First-principles data

Q: What does rev-vdW-DF2 give for As1 Ga4 N2 Sb1 [Pmm2]?
A: The atomic volume is 19 Å³/atom.

Task: estimate the LDA result for As1 Bi3 Sb2 Y6 [C2].
Answer: electronic density of states near the Fermi level (within about 0.4 eV) 0.180 states/eV per atom

Task: estimate the RPA@r2SCAN result for Cu1 Si1 [P6_3/mmc].
Answer: formation energy per atom 0.5 eV atom⁻¹

Task: estimate the SevenNet-l3i5 (machine-learned potential) result for Co3 Fe1 Ge1 [Cmcm] (at 2 GPa).
Answer: atomic volume 11 Å³/atom

Task: estimate the rVV10 result for C2H6Cl5SeTa [Cmc2_1] (+1.12% shear strain between [001] and [100]) (remark: doubtful: the cell may not be fully relaxed).
Answer: electron effective mass 4.34 m₀

Q: What does r²SCAN give for CaLuCuS3 [Cmcm] (on the lattice of CaScCuS3)?
A: The mean NN distance is 2.441 Å and the average distance from the Lu site to its 6 nearest neighbors is 2.659 Å.

Q: What does r²SCAN give for SrO (strontium oxide) [P6_3/mmc] (remark: doubtful)?
A: The bulk modulus K is 75 GPa.
As measured, SrO (halite, Fm-3m) has a bulk modulus of 91 GPa (298 K, isothermal).

Task: estimate the LAK result for In1 Mn1 Rh2 [P4/mmm] (-1% biaxial strain in the (001) plane).
Answer: magnetic moment per atom 1.2 μ_B/atom